DFT results

| Crystal | Space group | Case | Method | Average volume per atom [Å^3/atom] |
|---|---|---|---|---|
| ZrGeSi2O8 | C2/m, no. 12 | (001) in-plane biaxial strain of +1.6% | rigid-ion Morse (force field) | 9.8 |